Calculated properties

formula; space group; functional; result
Ba5SrCa2; Pmc2_1; r²SCAN; "Ba 5d projected DOS at the Fermi level (states/eV per Ba atom) 0.43; Sr 4d projected DOS at the Fermi level (states/eV per Sr atom) 0.27; Ca 3d projected DOS at the Fermi level (states/eV per Ca atom) 0.19"
Cu5Au2Zn2; C2; r²SCAN; "Cu 3d projected DOS at the Fermi level (states/eV per Cu atom) 0.084; Au 5d projected DOS at the Fermi level (states/eV per Au atom) 0.068; Zn 3d projected DOS at the Fermi level (states/eV per Zn atom) 0.006"
MnRu2; Cmcm; r²SCAN; "Mn 3d projected DOS at the Fermi level (states/eV per Mn atom) 0.59; Ru 4d projected DOS at the Fermi level (states/eV per Ru atom) 0.78"
CaRhGe3; Cmmm; r²SCAN; "Ca 3d projected DOS at the Fermi level (states/eV per Ca atom) 0.27; Rh 4d projected DOS at the Fermi level (states/eV per Rh atom) 0.56; Ge 4s projected DOS at the Fermi level (states/eV per Ge atom) 0.041; Ge 4p projected DOS at the Fermi level (states/eV per Ge atom) 0.32"
Mg4RhPt; C2/m; r²SCAN; "Rh 4d projected DOS at the Fermi level (states/eV per Rh atom) 0.30; Pt 5d projected DOS at the Fermi level (states/eV per Pt atom) 0.13"
Cu11Zn; P2/m; r²SCAN; "Cu 3d projected DOS at the Fermi level (states/eV per Cu atom) 0.097; Zn 3d projected DOS at the Fermi level (states/eV per Zn atom) 0.008"
Ba6RhAu2; Pnnm; r²SCAN; "Ba 5d projected DOS at the Fermi level (states/eV per Ba atom) 0.55; Rh 4d projected DOS at the Fermi level (states/eV per Rh atom) 0.092; Au 5d projected DOS at the Fermi level (states/eV per Au atom) 0.013"
La2YP3; I4/mmm; r2SCAN+rVV10; "La 5d projected DOS at the Fermi level (states/eV per La atom) 0.027; La 4f projected DOS at the Fermi level (states/eV per La atom) 0.010; Y 4d projected DOS at the Fermi level (states/eV per Y atom) 0.020; P 3p projected DOS at the Fermi level (states/eV per P atom) 0.042"
CoRh3Zn2; P4/mmm; r²SCAN; "Co 3d projected DOS at the Fermi level (states/eV per Co atom) 0.49; Rh 4d projected DOS at the Fermi level (states/eV per Rh atom) 0.60; Zn 3d projected DOS at the Fermi level (states/eV per Zn atom) 0.017"
Ti2Nb5Mo4; C2/m; r²SCAN; "Ti 3d projected DOS at the Fermi level (states/eV per Ti atom) 1.13; Nb 4d projected DOS at the Fermi level (states/eV per Nb atom) 0.85; Mo 4d projected DOS at the Fermi level (states/eV per Mo atom) 0.88"
Dy4Ni13C4; Cmmm; r²SCAN; "Dy 5d projected DOS at the Fermi level (states/eV per Dy atom) 0.25; Ni 3d projected DOS at the Fermi level (states/eV per Ni atom) 0.52; C 2p projected DOS at the Fermi level (states/eV per C atom) 0.24"
Ba2CoPdN; P4/mmm; r²SCAN; "Ba 5d projected DOS at the Fermi level (states/eV per Ba atom) 0.28; Co 3d projected DOS at the Fermi level (states/eV per Co atom) 0.39; Pd 4d projected DOS at the Fermi level (states/eV per Pd atom) 0.26; N 2p projected DOS at the Fermi level (states/eV per N atom) 0.004"
Ba4SiI3; P2/c; r2SCAN+rVV10; "Ba 5d projected DOS at the Fermi level (states/eV per Ba atom) 0.61; Si 3p projected DOS at the Fermi level (states/eV per Si atom) 0.12; I 5p projected DOS at the Fermi level (states/eV per I atom) 0.026"
Pd6Pt3Ga; P2_1/m; r²SCAN; "Pd 4d projected DOS at the Fermi level (states/eV per Pd atom) 0.94; Pt 5d projected DOS at the Fermi level (states/eV per Pt atom) 1.52; Ga 4s projected DOS at the Fermi level (states/eV per Ga atom) 0.062; Ga 4p projected DOS at the Fermi level (states/eV per Ga atom) 0.17"
Hf3Pt12Cu; P4/mmm; r²SCAN; "Hf 5d projected DOS at the Fermi level (states/eV per Hf atom) 0.19; Pt 5d projected DOS at the Fermi level (states/eV per Pt atom) 0.55; Cu 3d projected DOS at the Fermi level (states/eV per Cu atom) 0.49"
Ca2LaSnO; P4/mmm; r²SCAN; "Ca 3d projected DOS at the Fermi level (states/eV per Ca atom) 0.51; La 5d projected DOS at the Fermi level (states/eV per La atom) 1.43; La 4f projected DOS at the Fermi level (states/eV per La atom) 0.10; Sn 5s projected DOS at the Fermi level (states/eV per Sn atom) 0.009; Sn 5p projected DOS at the Fermi level (states/eV per Sn atom) 0.11; O 2p projected DOS at the Fermi level (states/eV per O atom) 0.058"
Y6Cu2Au; Immm; r²SCAN; "Y 4d projected DOS at the Fermi level (states/eV per Y atom) 0.88; Cu 3d projected DOS at the Fermi level (states/eV per Cu atom) 0.070; Au 5d projected DOS at the Fermi level (states/eV per Au atom) 0.10"
La3SiSb; Cmmm; r2SCAN+rVV10; "La 5d projected DOS at the Fermi level (states/eV per La atom) 0.58; La 4f projected DOS at the Fermi level (states/eV per La atom) 0.044; Si 3p projected DOS at the Fermi level (states/eV per Si atom) 0.12; Sb 5s projected DOS at the Fermi level (states/eV per Sb atom) 0.004; Sb 5p projected DOS at the Fermi level (states/eV per Sb atom) 0.049"
CaAu4Ge; Pmma; r²SCAN; "Ca 3d projected DOS at the Fermi level (states/eV per Ca atom) 0.29; Au 5d projected DOS at the Fermi level (states/eV per Au atom) 0.097; Ge 4s projected DOS at the Fermi level (states/eV per Ge atom) 0.030; Ge 4p projected DOS at the Fermi level (states/eV per Ge atom) 0.71"
Ta6CoRu5; C2/m; r²SCAN; "Ta 5d projected DOS at the Fermi level (states/eV per Ta atom) 0.55; Co 3d projected DOS at the Fermi level (states/eV per Co atom) 0.30; Ru 4d projected DOS at the Fermi level (states/eV per Ru atom) 0.37"
YMgRhAu; F-43m; r²SCAN; "Y 4d projected DOS at the Fermi level (states/eV per Y atom) 0.86; Rh 4d projected DOS at the Fermi level (states/eV per Rh atom) 0.57; Au 5d projected DOS at the Fermi level (states/eV per Au atom) 0.077"
LaYAg3; Cmcm; r²SCAN; "La 5d projected DOS at the Fermi level (states/eV per La atom) 1.46; La 4f projected DOS at the Fermi level (states/eV per La atom) 0.16; Y 4d projected DOS at the Fermi level (states/eV per Y atom) 1.51; Ag 4d projected DOS at the Fermi level (states/eV per Ag atom) 0.048"
Sc2Pd3Cu3; Pmmm; r²SCAN; "Sc 3d projected DOS at the Fermi level (states/eV per Sc atom) 0.62; Pd 4d projected DOS at the Fermi level (states/eV per Pd atom) 0.19; Cu 3d projected DOS at the Fermi level (states/eV per Cu atom) 0.17"
Ti3Pd2Sn3; P-62m; r²SCAN; "Ti 3d projected DOS at the Fermi level (states/eV per Ti atom) 0.97; Pd 4d projected DOS at the Fermi level (states/eV per Pd atom) 0.23; Sn 5s projected DOS at the Fermi level (states/eV per Sn atom) 0.016; Sn 5p projected DOS at the Fermi level (states/eV per Sn atom) 0.13"
Sc6O5; C2/m; r²SCAN; "Sc 3d projected DOS at the Fermi level (states/eV per Sc atom) 0.77; O 2p projected DOS at the Fermi level (states/eV per O atom) 0.064"
Pd2Ag2Al; I4/mmm; r²SCAN; "Pd 4d projected DOS at the Fermi level (states/eV per Pd atom) 0.17; Ag 4d projected DOS at the Fermi level (states/eV per Ag atom) 0.035; Al 3p projected DOS at the Fermi level (states/eV per Al atom) 0.31"
MoPd2Ag; P4/mmm; r²SCAN; "Mo 4d projected DOS at the Fermi level (states/eV per Mo atom) 1.12; Pd 4d projected DOS at the Fermi level (states/eV per Pd atom) 0.29; Ag 4d projected DOS at the Fermi level (states/eV per Ag atom) 0.065"
Fe4InSb12; Im-3; r²SCAN; "Fe 3d projected DOS at the Fermi level (states/eV per Fe atom) 0.39; In 5s projected DOS at the Fermi level (states/eV per In atom) 0.041; In 5p projected DOS at the Fermi level (states/eV per In atom) 0.22; Sb 5s projected DOS at the Fermi level (states/eV per Sb atom) 0.017; Sb 5p projected DOS at the Fermi level (states/eV per Sb atom) 0.11"
La6Sb2AsTe3; C2/m; r2SCAN+rVV10; "La 5d projected DOS at the Fermi level (states/eV per La atom) 0.65; La 4f projected DOS at the Fermi level (states/eV per La atom) 0.11; Sb 5s projected DOS at the Fermi level (states/eV per Sb atom) 0.002; Sb 5p projected DOS at the Fermi level (states/eV per Sb atom) 0.079; As 4s projected DOS at the Fermi level (states/eV per As atom) 0.002; As 4p projected DOS at the Fermi level (states/eV per As atom) 0.048"
Ti5CuGa4; P4/mmm; r²SCAN; "Ti 3d projected DOS at the Fermi level (states/eV per Ti atom) 0.80; Cu 3d projected DOS at the Fermi level (states/eV per Cu atom) 0.11; Ga 4s projected DOS at the Fermi level (states/eV per Ga atom) 0.009; Ga 4p projected DOS at the Fermi level (states/eV per Ga atom) 0.11"
La2Au4Sn3Ge; P-4m2; r²SCAN; "La 5d projected DOS at the Fermi level (states/eV per La atom) 0.59; La 4f projected DOS at the Fermi level (states/eV per La atom) 0.12; Au 5d projected DOS at the Fermi level (states/eV per Au atom) 0.094; Sn 5s projected DOS at the Fermi level (states/eV per Sn atom) 0.039; Sn 5p projected DOS at the Fermi level (states/eV per Sn atom) 0.34; Ge 4s projected DOS at the Fermi level (states/eV per Ge atom) 0.064"
ThPdIn; P-62m; r²SCAN; "Th 6d projected DOS at the Fermi level (states/eV per Th atom) 0.68; Th 5f projected DOS at the Fermi level (states/eV per Th atom) 0.16; Pd 4d projected DOS at the Fermi level (states/eV per Pd atom) 0.10; In 5s projected DOS at the Fermi level (states/eV per In atom) 0.019; In 5p projected DOS at the Fermi level (states/eV per In atom) 0.30"